We ran r²SCAN+rVV10 on a free-standing (-101) film of 8 cation layers cut from monoclinic (P21/c) HfO2 (bare) (remark: not checked against measurements) and found that its surface stress along the cell's 5.18 Å edge (positive if tensile) is -2.18 N/m, its surface stress perpendicular to the cell's 5.18 Å edge (positive if tensile) is 5.47 N/m and its magnitude of the shear surface stress along the cell's 5.18 Å edge is 0.01 N/m.

When TaN (P-6m2) (WC-type structure, in biaxial tension in (0001), equal strains in the plane, free along its normal) is calculated with r2SCAN meta-GGA (remark: past the first instability in r2SCAN), the strain normal to the plane (at 16% biaxial strain) is -3.5 %, the strain normal to the plane (at 18% biaxial strain) is -3.8 %, the strain normal to the plane (at 20% biaxial strain) is -4.0 %, the strain normal to the plane (at 22% biaxial strain) is -4.3 %, the strain normal to the plane (at 24% biaxial strain) is -4.6 % and the strain normal to the plane (at 26% biaxial strain) is -4.9 %.

When the reaction Rh(cod)Cp(g) + 1/4 CH3CH2OH(g) → Rh(s) + cod(g) + CpH(g) + 1/4 CH2CO(g) (cod: 1,5-cyclooctadiene) is calculated with ωB97M-V with measured sublimation enthalpies (remark: this method missed its lab check), the reaction enthalpy at 298 K is 0.29 eV.

We ran r2SCAN meta-GGA on vacancy-compensated La-doped Pca2₁ Hf0.5Zr0.5O2, La on 12.5% of cation sites and vacancies on 3.12% of O sites (single-domain (001) epitaxial film at 0% in-plane biaxial strain, single Hf14Zr14La4O62 SQS, 1 ∥ long axis, 3 ∥ polarization defined relative to the fluorite phase) (remark: not checked against measurements) and found that its elastic constant C11 is 294 GPa, its elastic constant C22 is 349 GPa, its elastic constant C33 is 367 GPa, its elastic constant C23 is 130 GPa, its elastic constant C13 is 109 GPa and its elastic constant C12 is 120 GPa.

When gaseous Al(OH2) (name: aquaaluminium) is calculated with CCSD(T)//ωB97X-D3(BJ) (remark: not checked against measurements; a structure keeps a stray imaginary mode; the neutral has a lower form), the vertical ionization energy is 5.11 eV, the adiabatic ionization energy is 5.09 eV and the adiabatic electron affinity (the anion is rearranged) is 2.84 eV.

We ran r²SCAN-D4//ωB97X-D3(BJ) on the gas-phase dissociative electron attachment e⁻ + SiMeCl3 → SiMeCl2⁻ + Cl (remark: not checked against measurements) and found that its thermochemical threshold energy at 0 K is 2.71 eV.

When an In atom (neighbours O at 2.02, 2.04, 2.24, 2.26 and 2.37 Å; nearest metal Ga at 2.91 Å; 2.26 Å from the defect) at an O vacancy (charge +1; the missing O was bonded to 2 In and 2 Zn; nearest metals Zn at 1.9 Å, In at 2.2 Å, In at 2.3 Å, Zn at 2.5 Å and Zn at 3.2 Å) in a-InGaZnO4 (cooling rate 270 K/ps) is calculated with LAK on r²SCAN geometries (remark: a learned potential made the glass; this form is never the stable one in HSE06), the net s spin on the atom (in its PAW sphere) is 0.007 electrons, the net p spin on the atom (in its PAW sphere) is 0.008 electrons and the net d spin on the atom (in its PAW sphere) is 0.007 electrons.

We ran LAK on r²SCAN geometries on an In atom (neighbours O at 2.14, 2.15, 2.21, 2.24, 2.28 and 2.31 Å; nearest metal Zn at 3.14 Å; 2.59 Å from the defect) at interstitial H (charge +1; as a hydroxyl; nearest metals Zn at 2.5 Å, In at 2.6 Å, In at 2.6 Å, Zn at 2.6 Å and Zn at 2.9 Å) in a-In-Zn-O (cation ratio In:Zn = 1:1) (remark: such values missed their lab check, which had only other elements; a learned potential made the glass; includes a lasting rearrangement of the glass; the sign means little, as η is near 1) and found that its quadrupole coupling C_Q of ¹¹⁵In is 172 MHz and its field-gradient asymmetry η is 0.92.

We ran rev-vdW-DF2//r²SCAN+rVV10 on tricarbonyl(trimethylenemethane)ruthenium adsorbed on a full inhibitor layer of methanesulfonic acid (bound by MeSO3H → CH3SO3* + ½ H2; 5.4 per nm²) on clean Cu(111) surface (lateral cell area: 1.48 nm²) (remark: not checked against measurements; the reference layer relaxed to a lower form) and found that its molecular adsorption energy (negative if bound) is -0.42 eV.

When V_HfV_Si in hafnium disilicide (HfSi2) (Cmcm, #63) is calculated with RPBE (remark: the same calculation in r2SCAN missed its lab check on diffusion in compounds), the effective formation energy (stoichiometric crystal at 300 °C) is 1.46 eV.

When one NH3 molecule in SiO2 with an amorphous structure (lowest-energy site in one cell, centered 2.48 Å from the nearest atom of the pristine glass, shortest contact N–Si 2.03 Å) is calculated with r²SCAN+rVV10 (remark: not checked against measurements; a learned potential made the glass), the solution energy (from the free gas, negative if bound) is -0.75 eV and the zero-point correction to the solution energy is 0.16 eV.

When vacancy-mediated silicon diffusion in dititanium nitride (Ti2N) (P4_2/mnm, #136) (substitutional on the Ti site, paired with a Ti vacancy, chemical potentials limited by the elemental phases or spontaneous vacancy formation, competing compounds neglected) is calculated with RPBE on r²SCAN geometries (remark: the same calculation in r2SCAN missed its lab check; diffusion in real samples may be far faster), the activation energy of diffusion with equilibrium vacancies (Ti-rich) is 5.08 eV and the activation energy of diffusion with equilibrium vacancies (N-rich) is 3.31 eV.

When an O atom (bonded to 3 In and 1 Ga; 3.77 Å from the defect) at interstitial H (charge +1; as a hydroxyl; nearest metals Ga at 2.4 Å, Ga at 2.4 Å, In at 2.9 Å, In at 3.1 Å and Ga at 3.1 Å) in amorphous In-Ga-Zn oxide (In:Ga:Zn = 2:2:1) is calculated with r2SCAN meta-GGA (remark: not checked against measurements; a learned potential made the glass; without the cell's charged background, about 0.2 eV higher per unit of positive charge; with the core hole its sign may differ), the initial-state O 1s binding-energy shift (relative to its element's mean in the defect-free film) is 0.01 eV and the initial-state O 1s binding-energy shift (relative to the same atom without the defect) is 0.10 eV.

When initially bare Si0.5Ge0.5(100), with buckled dimers (p(2×2)), after adsorbing 4.9 HCl per nm² (1.23 nm² cell) is calculated with r²SCAN+rVV10 (remark: a rebuilt layer, which a real surface needn't reach; from a provisional projection; one random arrangement of the alloy), the mean H-Ge ICOHP (added H bonded to 1 Ge) is -6.13 eV and the mean H-Ge bond order ICOBI (added H bonded to 1 Ge) is 0.93.

We ran HSE06 hybrid DFT on substitutional sulfur in carbon (C) (Fd-3m, #227) (q = +1, 1 unpaired spin) (remark: from a small supercell, whose images affect the defect strongly; the force constants are rough) and found that its on-site force constant of S (softest direction) is 37.4 eV/Å², its on-site force constant of S (intermediate direction) is 52.7 eV/Å² and its on-site force constant of S (stiffest direction) is 52.7 eV/Å².

When an isolated neutral Os–Pt atom pair (for the lowest-energy unrestricted determinant found) is calculated with scalar-relativistic r²SCAN, the expectation value of S² (1.6 Å apart) is 0.00, the expectation value of S² (1.8 Å apart) is 6.03, the expectation value of S² (2 Å apart) is 6.04 and the expectation value of S² (2.2 Å apart) is 6.04.